| compound | space group | case | theory | remark | result |
|---|---|---|---|---|---|
| ordered Mg$_{0.5}$Zn$_{0.5}$GeAs$_2$ | I$\bar{4}$, tetragonal | - | PET-OMAD-S (machine-learned potential) | - | K$_0$ 59 GPa |
| Al2 In1 N1 P2 | P3m1, trigonal | - | PBEsol | - | E$_f$ -0.43 eV per atom |
| Al3 Au2 Zn1 | P4/mmm, tetragonal | - | r2SCAN | - | cell volume per atom 16.3 Å³/atom |
| Co1 Si2 W1 Zr1 | I$\bar{4}$m2, tetragonal | - | PBEsol | - | E$_f$ -0.42 eV per atom |
| Ga3 Ge1 Mg6 Si2 | C2, monoclinic | (001)-plane biaxial strain: -1.6% | r2SCAN | without LO-TO splitting | top zone-centre optical mode 358 cm-1 |
| Ge1 Si2 V1 Zr2 | Cmmm, orthorhombic | - | PBEsol | - | E$_f$ -0.49 eV per atom |
| Al1 Br5 Cl1 Rb1 | P1, triclinic | - | PBEsol | doubtful | m$_e$* 1.68 m_0 |
| Ba1 Cd1 Se4 Ti1 | P4/nbm, tetragonal | - | PBEsol | - | m$_e$* 1.47 m_0 |
| LiNbO3-type ZnSnO$_3$ | R3c, rhombohedral | +4.5% axial strain along [1$\bar{1}$00] at fixed cross-section | rigid-ion Morse (force field) | - | E$_{strain}$ 19.76 meV/atom; uniaxial stress (+ tensile, − compressive) 12.15 GPa |
| In1 O3 Y1 | Pnma, orthorhombic | +0.75% shear deformation between [001] and [010] | MACE-MPA-0 (machine-learned potential) | - | E$_{strain}$ 0.109 meV/atom; shearing stress (τ) 0.351 GPa |
| ordered Cs$_{1.5}$Na$_{0.5}$Mo$_{0.5}$W$_{0.5}$O$_4$ | P3m1, trigonal | (0001)-plane biaxial strain: +1% | r²SCAN+D3(BJ)-ATM | - | mean electronic dielectric constant ε$_∞$ 2.692; polarization-averaged long-wavelength refractive index 1.641; linear birefringence (e-ray index minus o-ray index) 0.033 |
| Sb2 Si1 Zn1 | I$\bar{4}$2d, tetragonal | - | MGGAC | - | directionally averaged hole effective mass (harmonic mean) 0.209 m_0 |
| In1 N6 Sc2 Y3 | C2/m, monoclinic | - | HSE06 | - | E$_f$ -1.51 eV per atom |
| In3 Sn1 | Pm$\bar{3}$m, cubic | - | rSCAN | - | average band velocity magnitude at E$_F$ 10.08 10⁵ m/s |
| Nb2 Pd3 | Immm, orthorhombic | - | r2SCAN | - | calculated density 10.58 g/cm3; average nearest-neighbor distance 2.771 Å; unit-cell edge length a 2.791 Å; cell length b 3.996 Å; lattice parameter c 14.21 Å; Pd-site bond length averaged over the 12 nearest neighbours 2.816 Å |
| CsTlGeCl5Br | Imm2 | - | LDA | - | mean electronic dielectric constant ε$_∞$ 3.600; polarization-averaged long-wavelength refractive index 1.897 |